## CH3CHCH2 adsorbed on Ir(111)
rev-vdW-DF2 results
minimum adsorbate–surface C–Ir distance: 2.14 Å
r_max(C–H), adsorbate-internal bonds: 1.11 Å
longest C–C bond in the adsorbed species: 1.52 Å